First-principles data

Crystal & Space group & System & Method & Remark & Result \\
\hline
Si4GeSn3 & R3 & - & rMS-RPBEl & - & mean atomic volume 23.1 Å³/atom \\
tin lead silicide Sn$_2$PbSi & I-42d & - & DFT-LDA & - & density of electronic states g(E) within roughly 0.4 eV on either side of the Fermi level 0.071 states/eV per atom; G$_H$ 30.79 GPa; polycrystalline Young's modulus (Hill) 76.79 GPa; C$_{11}$ 80.08 GPa; C$_{12}$ 34.95 GPa; C$_{13}$ 36.31 GPa \\
hafnium cobalt nitride Hf$_2$CoN & Cmcm & -2.4% [010] uniaxial strain, lateral dimensions fixed & GGA-PBEsol & without LO-TO splitting & highest Γ-point phonon frequency 528 cm^-1 \\
niobium carbide NbC & Pm-3m & - & SevenNet-0 (machine-learned potential) & without LO-TO splitting & highest Γ-point phonon frequency 506 cm^-1 \\
Ca$_2$PF & Pmmn & +3% biaxial (001) strain at constant perpendicular cell length & r²SCAN & - & theoretical direct band gap 1.632 eV \\
In$_2$Ga$_4$PBi$_5$ & P3m1 & - & SevenNet-l3i5+D3(BJ) (machine-learned potential) & - & G$_H$ 11.25 GPa; polycrystalline Young's modulus (Hill) 30.97 GPa; C$_{11}$ 53.88 GPa; C$_{12}$ 34.55 GPa; C$_{13}$ 31.92 GPa; C$_{33}$ 74.10 GPa \\
magnesium zinc selenide Mg$_3$ZnSe$_4$ & R-3m & - & PET-OMAD-S (machine-learned potential) & without LO-TO splitting & highest Γ-point phonon frequency 316 cm^-1 \\
Sc-Pt-Zn compound ScPt$_2$Zn$_3$ & P6/mmm & (0001) biaxial strain, ε = -0.5% & WC & - & density of electronic states g(E) within roughly 0.2 eV on either side of the Fermi level 0.547 states/eV per atom \\
CuAu2Zn & P4/mmm & - & r²SCAN & - & ρλ figure of merit for c-axis transport 9.568 10⁻¹⁶ Ω m² \\
CsCaCO3F & P-6m2 & - & DD-r2SCANH & - & theoretical energy gap 8.49 eV \\
LaOH & F-43m & - & DFT-LDA & - & mean high-frequency relative permittivity 5.021; long-wavelength refractive index n$_∞$ averaged over polarisation directions 2.241; birefringence (n$_e$ − n$_o$) 0.000 \\
lithium magnesium cadmium arsenide Li$_2$MgCdAs$_2$ & P-4m2 & - & GGA-PBEsol & - & lowest optical phonon frequency at Γ (imaginary shown as negative) 81.89 cm^-1 \\